{"compound": "monoclinic Bi2MgTiO6", "space_group": "P21/c, no. 14", "method": "MPB, on r2SCAN with the gap of HSE06", "smallest distance between the centers of two waveguides for 450 nm light [nm]": 475}